Calculated properties

| compound | symmetry | system | functional | remark | result |
|---|---|---|---|---|---|
| Hf0.25Zr0.75O2:Ca (3.12 cat%) in the monoclinic P21/c phase with compensating V_O on 1.56% of sites | - | stress-free, one quasi-random Zr24Hf7CaO63 cell | LDA | not checked against measurements | shortest edge of the pseudocubic cell 5.088 Å; middle edge of the pseudocubic cell 5.174 Å; longest edge of the pseudocubic cell 5.248 Å |
| Sn(NMe2)4 adsorbed on TiN(111), with a full layer of NH in the places of the next N | - | coverage 1.08 per nm², intact | r²SCAN+rVV10 | an idealized termination | net Bader charge on the adsorbate 0.01 e; work function change on adsorption -0.19 eV |
| a-In2O3 | - | In atom (bonded to 5 O at 2.09 to 2.19 Å), defect-free, quenched sample 2 | LAK on r²SCAN geometries | such values missed their lab check, which had only other elements; a learned potential made the glass; the sign means little, as η is near 1 | quadrupole coupling C_Q of ¹¹⁵In -145 MHz |
| gas-phase dissociation Ti(OEt)4 → Ti(OEt)3 + OEt | - | - | B2GP-PLYP-D3(BJ)//ωB97X-D3(BJ) | not checked against measurements; a structure keeps a stray imaginary mode | bond dissociation energy at 0 K 4.18 eV |
| Cu | Fm-3m | substitutional-interstitial Mo-H pair (Mo on the Cu site), 108-site supercell, 1.87 Å apart, sharing 4 host neighbours, H beside 5 Cu | r2SCAN | - | shortest H-Cu distance 1.83 Å |
| dissociation of adsorbed SiH2N(CH3)2 to adsorbed N(CH3)2 and SiH2 on Si-terminated HfSi(210) (lattice constants b < c < a) | - | - | rev-vdW-DF2 | this method missed its lab check | activation barrier from the adsorbed reactant 0.85 eV |
| β-Si3N4 | - | O_N-C_N pair, in its lowest form at each charge | HSE06 | the pair may not be bound; not checked against measurements | lowest principal value of the elastic dipole (positive if it expands the crystal) (charge +2, Fermi level at the valence band top) -12.7 eV; middle principal value of the elastic dipole (positive if it expands the crystal) (charge +2, Fermi level at the valence band top) 6.9 eV; highest principal value of the elastic dipole (positive if it expands the crystal) (charge +2, Fermi level at the valence band top) 6.9 eV |
| Al3V | I4/mmm | substitutional V on the Al sublattice paired with a single Al vacancy, D022 structure | r2SCAN | not checked against measurements; uses lower magnetic states in which it wasn't relaxed | migration volume (along c) 3.6 Å³; Vineyard attempt frequency (along c) 8.1 THz; magnitude of the saddle's imaginary frequency (along c) 4.8 THz |
| tetragonal P4mm BaTiO3(001) slab between two Ru-terminated RuAl(001) contacts held at the same potential | - | 17 cation planes thick, ending in BaO, CsCl-type RuAl strained to fit the film, abrupt single-domain model | r²SCAN+rVV10 | not checked against measurements; the electrode is strained by up to 5.9% | out-of-plane strain in the film's middle (relative to the bulk at the same in-plane lattice) -0.2 % |
| lone vanadium atom on a free-standing one-layer 1T-PtSe2 membrane with one missing Se atom in the top face | - | - | RPBE on r²SCAN+rVV10 geometries | the same calculation in r2SCAN+rVV10 missed its lab check; a lower state that displaces an atom of the sheet isn't counted | binding energy (at its deepest site, against the free atom, positive if bound) 4.28 eV; energy relative to an adatom on the pristine sheet (at its deepest site) -1.80 eV |
| monoclinic HfO2 | - | Au_Hf, with the pure elements as reservoirs | HSE06 | a hybrid suits this metal reservoir poorly; not checked against measurements | formation energy with Fermi level in mid gap 11.79 eV; most stable charge with Fermi level in mid gap -1 e; formation energy with Fermi level at valence band top (charge +1) 11.90 eV; formation energy with Fermi level at valence band top (charge -1) 14.63 eV; formation energy with Fermi level at valence band top (charge -2) 18.00 eV; formation energy with Fermi level at valence band top (charge -3) 21.61 eV |
| butane adsorbed on α-cristobalite SiO2(101) with 4.9 single silanols per nm² | - | coverage 0.61 per nm², intact | RPBE-D3//r²SCAN+rVV10 | the same calculation in r2SCAN+rVV10 missed its lab check | adsorption energy (negative if bound) -0.34 eV |
| interstitial H at the interfaces of Si3N4 on both polar surfaces of GaN | - | 5.4 Å into the GaN from interface 2, the N face, (000-1), of GaN against Si3N4, bonded to 1 Ga + 1 N at charge +1, bonded to 3 Ga at charge -1 | HSE06 | one site in one model; this method missed its lab check | transition level above valence band of GaN (+1/-1) 2.77 eV; transition level below conduction band of GaN (+1/-1) 0.44 eV; transition level above valence band of amorphous Si3N4 (+1/-1) 2.52 eV; transition level below conduction band of amorphous Si3N4 (+1/-1) 1.92 eV |
| the reaction CH2CHCHCH2* → CH2CHCHCH* + H* on Al-terminated θ-CuAl2(001) | - | - | r²SCAN+rVV10//rev-vdW-DF2 | not checked against measurements | reaction energy (each species adsorbed separately) 0.52 eV |
| gas-phase reaction Sn(NEt2)2 → Sn(NEt2) + NEt2 | - | - | PBE0-D3(BJ) | - | Sn-N distance to the leaving ligand in the reactant 2.047 Å; total Wiberg-Mayer bond order to the leaving ligand 0.98; relaxed force constant of the bond that breaks 264 N/m; Bader charge on the leaving ligand in the reactant -0.54 e; electronic dissociation energy to unrelaxed fragments 262 kJ/mol |
| gas-phase dissociation Zr(vinyl)(OMe)3 → Zr(OMe)3 + C2H3 | - | - | B2GP-PLYP-D3(BJ)//ωB97X-D3(BJ) | not checked against measurements | bond dissociation energy at 0 K 3.47 eV |
| a 3-atom Ru cluster on W(110) | - | unreacted with the surface | PBEsol | the same calculation in r2SCAN+rVV10 missed its lab check | energy of the heaped or upright form less the flat-lying form 3.85 eV |
| amorphous multicomponent oxide with In, Ga and Zn cations in a mole ratio of 4:2:3 | - | O atom (bonded to 1 In, 1 Ga and 1 Zn at 1.81 to 2.23 Å), defect-free, quenched sample 4 | LAK on r²SCAN geometries | such values missed their lab check; a learned potential made the glass | quadrupole coupling C_Q of ¹⁷O 4.13 MHz |
| CH3(ads) → CH2(ads) + H(ads) on Si-terminated TaSi2(10-12) | - | - | r²SCAN+rVV10//rev-vdW-DF2 | the same calculation in rev-vdW-DF2 missed its lab check | activation barrier from the adsorbed reactant 0.86 eV |
| adsorbate-free β-Ga2O3(010) | - | Cl atom (bonded to 2 Ga of the surface) of the adsorbed product of the step MoO2Cl2 → MoO2Cl* + Cl*, coverage 0.73 per nm² | r²SCAN+rVV10 | the surface is metastable, as it has a lower form; the product may have lower forms | shortest bond length Cl-Ga (to the surface) 2.29 Å; longest bond length Cl-Ga (to the surface) 2.40 Å; height above the adsorbate-free surface's top heavy atom 1.6 Å |
| reaction of H3PO4 with Sb(OH)2(OSb(OH)2) in aqueous solution to form P(O)(OH)2(OSb(OH)2) and Sb(OH)3 | - | undissociated molecules at 1 mol/L in pure water, no explicit solvent | ωB97M-V/C-PCM//B3LYP-D4 | checked against only a few measurements | Gibbs energy of reaction at 25 °C -6.6 kJ/mol |
| gas-phase dissociative ionization e⁻ + Ir(OMe) → Ir⁺ + OCH3 + 2 e⁻ | - | - | ωB97M-V//ωB97X-D3(BJ) | not checked against measurements; a ground state's spin is unsure | thermochemical threshold energy at 0 K 11.65 eV |
| amorphous In-Ga-Zn oxide (In:Ga:Zn = 2:1:1) | - | O atom (bonded to 1 In, 1 Ga and 1 Zn; 3.08 Å from the defect) at interstitial H (charge -1; as H on metal; nearest metals Zn at 1.5 Å, Ga at 2.1 Å, In at 2.6 Å, In at 3.2 Å and Ga at 3.5 Å) | r2SCAN | not checked against measurements; a learned potential made the glass; usually not the lowest form at this charge; without the cell's charged background, about 0.2 eV higher per unit of positive charge; with the core hole its sign may differ | initial-state O 1s binding-energy shift (relative to its element's mean in the defect-free film) 0.12 eV; initial-state O 1s binding-energy shift (relative to the same atom without the defect) -0.12 eV |
| the gas-phase ion-pair formation e⁻ + BCl2(OSiMe3) → BCl2⁺ + OSiMe3⁻ + e⁻ | - | - | ωB97M-V//ωB97X-D3(BJ) | not checked against measurements | thermochemical threshold energy at 0 K 10.88 eV |
| amorphous In-Ga-Zn oxide (In:Ga:Zn = 5:1:3) | - | O vacancy (charge +1; the missing O was bonded to 3 In and 1 Zn; nearest metals Zn at 1.8 Å, In at 2.1 Å, In at 2.2 Å, In at 2.8 Å and Zn at 3.0 Å) | HSE06 | not checked against measurements; a learned potential made the glass; it may ionize in a larger cell | energy relative to the mean of the two neighbouring charge states (positive if this form is never stable) 0.69 eV |
| the reaction SiO* → O* + Si* on Ni/Si-terminated NiSi(111) | - | - | RPBE//rev-vdW-DF2 | - | activation barrier from the adsorbed reactant 1.24 eV; energy of the transition state relative to the gas-phase reactant -1.41 eV |
| Al3Y | P63/mmc | 0.2 at.% excess Al | RPBE + dilute-defect thermodynamics | the same calculation in r2SCAN missed its lab check on diffusion in compounds; a lower path may exist | effective activation energy at 300 °C of diffusion by the Y vacancy, formation plus migration (along c) 3.81 eV; effective activation energy at 300 °C of diffusion by the divacancy, formation plus migration (along c) 3.81 eV; effective activation energy at 300 °C of diffusion by the Y interstitial, formation plus migration (along c) 7.16 eV |
| N2H4 coadsorbed with acac on Ru(0001) (acac preadsorbed at 1.9 nm⁻²) | - | 1.59 nm² cell, acac: acetylacetonate | RPBE//rev-vdW-DF2 | the same calculation in rev-vdW-DF2 missed its lab check on clean surfaces; the clean surface's cell may differ in width | change in adsorption energy from the clean surface (positive if weaker) -0.37 eV |
| SrF2(111) | - | reaction Sr(Me2amd)* + F* → Sr vacancy + SrF(Me2amd)(g) (Me2amd = N,N'-dimethylacetamidinate) at a top Sr atom (originally bonded to 7 F), 1.29 nm² cell | ωB97M-V//r²SCAN+rVV10 | not checked against measurements | desorption energy of the etch product 5.85 eV |
| SiO2-on-Si3N4 structure | - | Si atom (bonded to 3 N at 1.79 to 2.07 Å; 3.5 Å from the defect's centre; 6.2 Å into the amorphous Si3N4 from the interface) at an N vacancy (charge -3; 4.6 Å into the amorphous Si3N4 from the interface) in a stack | HSE06 ΔSCF | atoms' shifts narrowly missed their lab check; one small model of the interface; atoms move off their sites; the frozen core made Si's shifts 12% too large in test molecules; not converged with the cell's size | core-level Si 2p binding-energy shift (relative to the same atom without the defect) -3.25 eV |
| the gas-phase dissociation CHF2CN → CHF2 + CN | - | parent molecule: difluoroacetonitrile | r²SCAN-D4//ωB97X-D3(BJ) | not checked against measurements | bond dissociation energy at 0 K 4.60 eV |
| VO(OiPr)3 adsorbed on hydroxylated α-Al2O3(0001), with 15.3 bridging OH per nm² | - | coverage 0.73 per nm², intact | r²SCAN+rVV10 | - | net Bader charge on the adsorbate 0.00 e; vacuum level shift on adsorption -0.03 eV |